Sc2RuAg (Fm-3m); DFT (r2SCAN); Sc 3d partial density of states at the Fermi level per eV per Sc atom: 0.56; Ru 4d partial density of states at the Fermi level per eV per Ru atom: 0.35; Ag 4d partial density of states at the Fermi level per eV per Ag atom: 0.082
YbYAgS3 (C2/m); DFT (r2SCAN); Ag 4d partial density of states at the Fermi level per eV per Ag atom: 0.002; Yb 5d partial density of states at the Fermi level per eV per Yb atom: 0.007; Yb 4f partial density of states at the Fermi level per eV per Yb atom: 2.39; Y 4d partial density of states at the Fermi level per eV per Y atom: 0.011; S 3p partial density of states at the Fermi level per eV per S atom: 0.006
Na₃CeNp₂N₆ (C2/m); DFT (r2SCAN); Ce 5d partial density of states at the Fermi level per eV per Ce atom: 0.012; Ce 4f partial density of states at the Fermi level per eV per Ce atom: 0.046; Np 6d partial density of states at the Fermi level per eV per Np atom: 0.030; Np 5f partial density of states at the Fermi level per eV per Np atom: 0.39; N 2p partial density of states at the Fermi level per eV per N atom: 0.018
Ba₅MgZn₄ (P4/mmm); DFT (r2SCAN); Ba 5d partial density of states at the Fermi level per eV per Ba atom: 0.93; Zn 3d partial density of states at the Fermi level per eV per Zn atom: 0.005
Al (Im-3m); DFT (r2SCAN); Al 3p partial density of states at the Fermi level per eV per Al atom: 0.24
ZrCuAuAl (P6₃mc); DFT (r2SCAN); Zr 4d partial density of states at the Fermi level per eV per Zr atom: 0.95; Cu 3d partial density of states at the Fermi level per eV per Cu atom: 0.15; Au 5d partial density of states at the Fermi level per eV per Au atom: 0.10; Al 3p partial density of states at the Fermi level per eV per Al atom: 0.45
ScPd2Al (P4/mmm); DFT (r2SCAN); Sc 3d partial density of states at the Fermi level per eV per Sc atom: 0.66; Pd 4d partial density of states at the Fermi level per eV per Pd atom: 0.21; Al 3p partial density of states at the Fermi level per eV per Al atom: 0.31
YZrTe3 (C2/m); r²SCAN+rVV10; Y 4d partial density of states at the Fermi level per eV per Y atom: 0.49; Zr 4d partial density of states at the Fermi level per eV per Zr atom: 1.51; Te 5s partial density of states at the Fermi level per eV per Te atom: 0.002; Te 5p partial density of states at the Fermi level per eV per Te atom: 0.12
Sc₃Ni₁₁Ge₄ (P6₃/mmc); DFT (r2SCAN); Sc 3d partial density of states at the Fermi level per eV per Sc atom: 0.62; Ni 3d partial density of states at the Fermi level per eV per Ni atom: 0.80; Ge 4s partial density of states at the Fermi level per eV per Ge atom: 0.051; Ge 4p partial density of states at the Fermi level per eV per Ge atom: 0.44
Sr2MgIn (Fm-3m); DFT (r2SCAN); Sr 4d partial density of states at the Fermi level per eV per Sr atom: 0.60; In 5s partial density of states at the Fermi level per eV per In atom: 0.024; In 5p partial density of states at the Fermi level per eV per In atom: 0.99
MgZn2Al2 (I4/mmm); DFT (r2SCAN); Zn 3d partial density of states at the Fermi level per eV per Zn atom: 0.009; Al 3p partial density of states at the Fermi level per eV per Al atom: 0.32
La2Ni5Cu5 (Pmmm); DFT (r2SCAN); La 5d partial density of states at the Fermi level per eV per La atom: 0.52; La 4f partial density of states at the Fermi level per eV per La atom: 0.051; Ni 3d partial density of states at the Fermi level per eV per Ni atom: 0.58; Cu 3d partial density of states at the Fermi level per eV per Cu atom: 0.096
ZrAgAuIn (F4̄3m); DFT (r2SCAN); Zr 4d partial density of states at the Fermi level per eV per Zr atom: 0.87; Ag 4d partial density of states at the Fermi level per eV per Ag atom: 0.032; Au 5d partial density of states at the Fermi level per eV per Au atom: 0.10; In 5s partial density of states at the Fermi level per eV per In atom: 0.016; In 5p partial density of states at the Fermi level per eV per In atom: 0.22
CuAl2-type Zr₂Fe; DFT (r2SCAN); Zr 4d partial density of states at the Fermi level per eV per Zr atom: 1.11; Fe 3d partial density of states at the Fermi level per eV per Fe atom: 0.94
TaMoPt₂ (P4/mmm); DFT (r2SCAN); Ta 5d partial density of states at the Fermi level per eV per Ta atom: 0.51; Mo 4d partial density of states at the Fermi level per eV per Mo atom: 1.69; Pt 5d partial density of states at the Fermi level per eV per Pt atom: 0.53
Y₂RhAu₃Al₄ (P4̄m2); DFT (r2SCAN); Y 4d partial density of states at the Fermi level per eV per Y atom: 0.84; Rh 4d partial density of states at the Fermi level per eV per Rh atom: 1.03; Au 5d partial density of states at the Fermi level per eV per Au atom: 0.14; Al 3p partial density of states at the Fermi level per eV per Al atom: 0.39